First-principles data

When the gas-phase oxidative addition IrH(CO)3 + SiH2Cl2 → IrH2(SiHCl2)(CO)3 is calculated with PW6B95-D3(BJ)//ωB97X-D3(BJ) (remark: the same calculation in ωB97M-V missed its lab check on transition metals' reaction enthalpies), the ΔH_rxn at 298 K is -115.7 kJ/mol.

When a-InGaZnO (In:Ga:Zn = 1:4:1) with one O atom replaced by F (on a threefold O site with Ga (1.82, 1.83 Å) and Zn (2.02 Å) neighbors in the defect-free host, Fermi energy at the conduction band edge, with respect to ½F2 and ½O2) is calculated with DD-PBE0 (remark: a learned potential made the glass; not checked against measurements; one site in one model), the defect formation energy E^f[X^q] for q = +1 is 0.66 eV.

We ran HSE06 on r²SCAN geometries (VASP) on Ge substituting for Ga at the (110) antiphase boundary in GaSb (space group F-43m) (in the q = +1 charge state) (remark: not checked against measurements) and found that its ΔE_seg (site adjacent to the fault plane, nearest position, negative = segregation favored) is -0.271 eV.

When indium vacancies in wurtzite InN (space group P63mc) (q = -3, w/o free-carrier scattering, directional avg.) is calculated with r²SCAN + T-matrix and Boltzmann transport (remark: this method missed its lab check on dopants that give free carriers; the defect's scattering is probably a little low; a lower structure may have been missed; this charge state may not be the stable one), the defect concentration at which κ_latt(300 K) is 10% below its defect-free value is 2.1e+18 per cm³ and the defect concentration at which κ_latt(300 K) is 50% below its defect-free value is 2.7e+19 per cm³.

When an interstitial Mn atom (Mn_i) in beta-Si3N4 (chemical potentials referenced to the elemental phases) is calculated with r²SCAN with HSE06 band edges (remark: a lower state may be missing; not checked against measurements), the formation energy with the Fermi level at midgap is 3.38 eV and the most stable charge state with the Fermi level at midgap is 1 e.

When the 180° domain wall on (31-40) in wurtzite GaP (an IDB* with a kink every 3½ cells, whose step moves those kinks) is calculated with HSE06 on r²SCAN+rVV10 geometries (remark: not checked against measurements), the domain wall energy is 266.3 mJ/m² and the energy barrier for domain-wall motion by one step, per unit area is 142.9 mJ/m².

When a substitutional N impurity at the O site (NO) in rock-salt MgO (charge +1, spin 1, about D3d symmetry, nucleus: O with 6 Mg at 2.08 to 2.11 Å, 2.98 Å from the atom with the most spin, mean of 6 alike) is calculated with r²SCAN on HSE06 geometries (remark: in a test radical the isotropic part was over 25% off the all-electron value), the isotropic hyperfine parameter a for ¹⁷O is -0.08 MHz and the anisotropic ¹⁷O hyperfine coupling constant b (A∥ = a + 2b) is -1.56 MHz.

We ran r²SCAN+rVV10 on initially bare rutile TiO2(110), after adsorbing 5.2 HBr per nm² (1.15 nm² cell) (remark: from a provisional projection; sensitive to the slab's thickness) and found that its mean ICOHP in the starting surface of the titanium–oxygen back bonds that remain intact, surface Ti subsequently bonded to 1 added Br is -4.71 eV and its bond-averaged ICOHP for intact back bonds from surface Ti with 1 added Br to neighboring O, after modification is -4.29 eV.

When the inversion domain boundary of the type IDB* on (11-20) in SiC (space group P63mc) (repeated every 29 Å) is calculated with r²SCAN (remark: not checked against measurements; a shift away from the gap comes only from the repetition), the calculated band gap reduction is -0.018 eV, the valence-band offset relative to the perfect crystal (positive when the edge is higher) is 0.018 eV and the conduction-band-edge shift with respect to the defect-free crystal, ΔE_CBM is 0.036 eV.

When neutral loss of CO on electron ionization of gaseous Co(CO)(NO)(PH3) (products: Co(NO)(PH3)⁺ + CO + 2 e⁻) is calculated with CCSD(T)//ωB97X-D3(BJ) (remark: not checked against measurements; some of this molecule's thresholds have a large triples correction; a ground state's spin is unsure), the reaction threshold energy from thermochemistry at 0 K is 8.18 eV.

We ran ωB97M-V/C-PCM//B3LYP-D4 on rupture of the silicon–oxygen bond of the low-k organosilicate model compound Si(CH3)2(OH)-OH by the HF2⁻ anion in an aqueous medium (associative attack at 1 molar etchant, with 3 more water molecules included explicitly) (remark: this method missed its lab check) and found that its Gibbs free energy barrier at 25 °C (largest rise from the reactants or any preceding minimum) is 71.6 kJ/mol and its log₁₀(k_TST/s⁻¹) per bond (25 °C, [etchant] = 1 M) is 0.2.

When a substitutional P impurity at the O site (PO) in GaInZnO4 (space group R3m) (direction-averaged, ordered crystal model, O site in a 3 Ga/1 Zn coordination shell, off-centre relaxation of P, defect charge q = +1, N_def = 1×10^20 cm^-3, phonon-electron scattering omitted) is calculated with HSE06 (partly with r²SCAN force constants) + T-matrix and Boltzmann transport (remark: the same calculation in r2SCAN missed its lab check on dopants that give free carriers; the defect's scattering is probably a little low; the real, disordered material conducts heat much less well), the lattice thermal conductivity at 300 K with defect scattering from force-constant changes only is 18.7 W/m·K.